Calculated properties

We ran ωB97M-V/SMD//B3LYP-D4 on H3PO4-mediated Si–N bond breaking with H3O⁺ participation in the Si(OH)3-N(SiH3)2 cluster model of SiN_x in aqueous media (reactants plus 3 explicit H2O, preformed etchant complex conc. 1 M, associative mechanism) (remark: this method missed its lab check) and found that its relative Gibbs energy of the pre-reactive complex (25 °C, separated reactants as zero) is 24.8 kJ mol⁻¹, its Gibbs free energy of the first transition state (Si-O bond formation) relative to the separated reactants at 25 °C is 58.0 kJ mol⁻¹, its ΔG of the adduct intermediate with respect to the separate reactants at 25 °C is 30.1 kJ mol⁻¹, its ΔG(isolated reactants → transition state 2) for cleavage of the Si–N bond at 25 °C is 35.7 kJ mol⁻¹ and its relative Gibbs energy of the post-reaction complex (25 °C, separated reactants as zero) is -12.3 kJ mol⁻¹.
We ran LC-ωPBE-D3(BJ)/SMD//B3LYP-D4 on the breaking by water, helped by H3PO4, of the Si-Si bond of an edge SiH(OH)-Si on a ten-atom silicon cage capped with H (a (100)-face cluster model of silicon), in aqueous solution (associative pathway, 3 additional explicit waters, etchant concentration 1 mol/L) (remark: this method missed its lab check) and found that its relative Gibbs energy of the pre-reactive complex (25 °C, separated reactants as zero) is 7.1 kJ mol⁻¹, its ΔG(INT1, adduct) at 25 °C relative to separated reactants is 89.8 kJ mol⁻¹, its Gibbs energy change from the separated reactants to transition state 2 (Si–Si bond scission) at 25 °C is 111.8 kJ mol⁻¹, its Gibbs free energy change at 25 °C from the separated reactants to the second intermediate, with the bond broken and a new group bonded to the central atom is 92.6 kJ mol⁻¹, its Gibbs free energy change at 25 °C from the separated reactants to the third transition state (2 H transfers) is 87.7 kJ mol⁻¹ and its relative Gibbs energy of the post-reaction complex (25 °C, separated reactants as zero) is -39.1 kJ mol⁻¹.
We ran PBE0-D3(BJ)/SMD//B3LYP-D4 on water attack on cluster-modeled Al2O3 (Al(OH)F(H2O)-OAl(OH)2(H2O)) with Al-O bond rupture in aqueous solution (hydrolysis in pure water, 3 additional explicit water molecules) (remark: this method missed its lab check; includes the metal's uptake of water; the metal may hold too few waters; forms with a further bridge, which can be much lower, were left out) and found that its relative Gibbs energy of the pre-reactive complex (25 °C, separated reactants as zero) is -17.9 kJ mol⁻¹ and its relative Gibbs energy of the post-reaction complex (25 °C, separated reactants as zero) is -5.4 kJ mol⁻¹.
We ran LC-ωPBE-D3(BJ)/SMD//B3LYP-D4 on the aqueous cleavage of the Si-O bond of Si(OH)3-OC(O)CH3 (a cluster model of deposited SiO2) by water (helped by H3PO4) (associative pathway, 3 additional explicit waters, etchant concentration 1 mol/L) (remark: this method missed its lab check) and found that its relative Gibbs energy of the pre-reactive complex (25 °C, separated reactants as zero) is 10.5 kJ mol⁻¹, its ΔG(INT1, adduct) at 25 °C relative to separated reactants is 40.4 kJ mol⁻¹, its ΔG(IM2) relative to isolated reactants (adduct, T = 25 °C) is 33.1 kJ mol⁻¹, its ΔG‡ for Si-O bond cleavage via TS3 measured from the separated reactants at 25 °C is 47.6 kJ mol⁻¹ and its relative Gibbs energy of the post-reaction complex (25 °C, separated reactants as zero) is -6.5 kJ mol⁻¹.
We ran ωB97M-V/SMD//B3LYP-D4 on Sc–O bond cleavage in Sc(OH)2(H2O)-OSc(OH)2(H2O) (a cluster model of Sc2O3) by HF2⁻ in aqueous solution (extra explicit waters: 3, etchant: 1 M, path: new group binds to the metal first) (remark: this method missed its lab check; includes the metal's uptake of water; the metal may hold too few waters; forms with a further bridge, which can be much lower, were left out) and found that its relative Gibbs energy of the pre-reactive complex (25 °C, separated reactants as zero) is -80.6 kJ mol⁻¹, its Gibbs free energy of the first transition state (Sc-F bond formation) relative to the separated reactants at 25 °C is -53.4 kJ mol⁻¹, its ΔG‡(TS2) with respect to the separated reactants for Sc–F bond formation at 25 °C is -86.3 kJ mol⁻¹ and its ΔG‡ for Sc-O bond cleavage via TS3 measured from the separated reactants at 25 °C is -95.6 kJ mol⁻¹.
We ran ωB97M-V/SMD//B3LYP-D4 on the cleavage of the Si–O bond by H2O2 (O–O bond retained) in water for the SiF3-OSi(OH)3 cluster model of SiO2 (associative pathway, 3 additional explicit waters, etchant concentration 1 mol/L) (remark: this method missed its lab check) and found that its relative Gibbs energy of the pre-reactive complex (25 °C, separated reactants as zero) is 15.4 kJ mol⁻¹, its Gibbs energy of activation for TS1 measured from the separated reactants (Si-O formation and H transfer, 25 °C) is 26.1 kJ mol⁻¹, its ΔG(INT1, adduct) at 25 °C relative to separated reactants is 25.1 kJ mol⁻¹, its ΔG‡(TS2) with respect to the separated reactants for Si–O bond formation at 25 °C is 55.6 kJ mol⁻¹, its ΔG(IM2) relative to isolated reactants (adduct, T = 25 °C) is 41.9 kJ mol⁻¹ and its Gibbs free energy of TS3 (H transfer) relative to the separated reactants at 25 °C is 48.8 kJ mol⁻¹.
When the aqueous cleavage of the Si-N bond of SiF3-NHSi(OH)3 (a cluster model of silicon nitride) by water (3 further explicit waters, in pure water, associative path) is calculated with PBE0-D3(BJ)/SMD//B3LYP-D4 (remark: this method missed its lab check), the relative Gibbs energy of the pre-reactive complex (25 °C, separated reactants as zero) is 1.0 kJ mol⁻¹, the Gibbs free energy of the first transition state (Si-O bond formation) relative to the separated reactants at 25 °C is 16.7 kJ mol⁻¹, the ΔG(INT1, adduct) at 25 °C relative to separated reactants is 1.9 kJ mol⁻¹, the ΔG(IM2) relative to isolated reactants (adduct, T = 25 °C) is 7.1 kJ mol⁻¹, the Gibbs free energy of TS3 (H transfer) relative to the separated reactants at 25 °C is 9.9 kJ mol⁻¹ and the ΔG(INT3, adduct) vs. separated reactants at 25 °C is -19.8 kJ mol⁻¹.
We ran LC-ωPBE-D3(BJ)/SMD//B3LYP-D4 on the oxidation of the Si–Ge bond in Si(OH)3-GeH3 (a cluster model of SiGe) by aqueous H2O2 in the presence of F⁻ (+3 explicit H2O, [preassociated etchant] = 1 M, stepwise oxidation) (remark: this method missed its lab check) and found that its relative Gibbs energy of the pre-reactive complex (25 °C, separated reactants as zero) is 3.3 kJ mol⁻¹, its Gibbs free energy of the first transition state (Si-F bond formation) relative to the separated reactants at 25 °C is 30.9 kJ mol⁻¹, its ΔG(INT1, adduct) at 25 °C relative to separated reactants is 23.5 kJ mol⁻¹, its ΔG(isolated reactants → transition state 2) for cleavage of the Si–Ge bond at 25 °C is 51.4 kJ mol⁻¹, its Gibbs free energy change at 25 °C from the separated reactants to the second intermediate, with the bond broken and a new group bonded to the central atom is 22.1 kJ mol⁻¹ and its Gibbs energy of the third transition state relative to the separated reactants (Ge-O forms, O-O breaks and H transfer, 25 °C) is 87.6 kJ/mol.
When the cleavage of the Hf-N bond by aqueous F⁻ in the Hf(OH)3-NH2 cluster model of an oxidized Hf nitride surface (extra explicit waters: 3, etchant: 1 M, path: new group binds to the metal first) is calculated with LC-ωPBE-D3(BJ)/SMD//B3LYP-D4 (remark: this method missed its lab check; includes the metal's uptake of water; the metal may hold too few waters), the relative Gibbs energy of the pre-reactive complex (25 °C, separated reactants as zero) is -95.7 kJ mol⁻¹, the Gibbs free energy of the first transition state (Hf-F bond formation) relative to the separated reactants at 25 °C is -63.2 kJ mol⁻¹, the ΔG of the intermediate vs. separated reactants (bond intact, new ligand other than H2O on the metal, 25 °C) is -132.4 kJ mol⁻¹, the ΔG(isolated reactants → transition state 2) for cleavage of the Hf–N bond at 25 °C is -84.0 kJ mol⁻¹ and the relative Gibbs energy of the post-reaction complex (25 °C, separated reactants as zero) is -116.3 kJ mol⁻¹.
We ran PBE0-D3(BJ)/SMD//B3LYP-D4 on the aqueous cleavage of the Sn-O bond of SnF3-OSi(OH)3 (a cluster model of a silicate of Sn) by acid hydrolysis with H3O⁺ (3 further explicit waters, etchant at 1 mol/L, hydrolysis) (remark: this method missed its lab check; includes the metal's uptake of water; the metal may hold too few waters; forms with a further bridge, which can be much lower, were left out) and found that its relative Gibbs energy of the pre-reactive complex (25 °C, separated reactants as zero) is -77.1 kJ mol⁻¹, its ΔG(separated reactants → TS) at 25 °C for Sn–O rupture is -18.7 kJ mol⁻¹ and its relative Gibbs energy of the post-reaction complex (25 °C, separated reactants as zero) is -71.1 kJ mol⁻¹.
We ran r²SCAN-D4/SMD//B3LYP-D4 on the scission by aqueous OH⁻ of the Sn–N bond in a SnF3-NHSn(OH)3 cluster modeling the oxidized surface of tin nitride (3 additional explicit water molecules, 1 M etchant, hydrolysis) (remark: this method missed its lab check; includes the metal's uptake of water; the metal may hold too few waters; forms with a further bridge, which can be much lower, were left out) and found that its relative Gibbs energy of the pre-reactive complex (25 °C, separated reactants as zero) is -265.4 kJ mol⁻¹ and its relative Gibbs energy of the post-reaction complex (25 °C, separated reactants as zero) is -259.8 kJ mol⁻¹.
When scission of the boron–oxygen bond of B(OH)F-OSi(OH)3, a cluster model of borosilicate glass, by HF2⁻ accompanied by NH4⁺ in water (reactants plus 3 explicit H2O, preformed etchant complex conc. 1 M, associative mechanism) is calculated with ωB97M-V/C-PCM//B3LYP-D4 (remark: this method missed its lab check), the relative Gibbs energy of the pre-reactive complex (25 °C, separated reactants as zero) is 5.9 kJ mol⁻¹, the Gibbs free energy of the first transition state (B-F bond formation) relative to the separated reactants at 25 °C is 20.9 kJ mol⁻¹, the ΔG(INT1, adduct) at 25 °C relative to separated reactants is -21.7 kJ mol⁻¹, the Gibbs free energy of the second transition state (H transfer) relative to the separated reactants at 25 °C is 20.2 kJ mol⁻¹, the ΔG(IM2) relative to isolated reactants (adduct, T = 25 °C) is 11.7 kJ mol⁻¹ and the relative Gibbs energy of the post-reaction complex (25 °C, separated reactants as zero) is -39.5 kJ mol⁻¹.